Simulation summary

RPA@r²SCAN predicts that cubic MgZnSi [F4̄3m, no. 216] has a ΔE_mix vs. Fm3̄m Mg₂Si and Fm3̄m Zn₂Si of 2.246 meV per atom.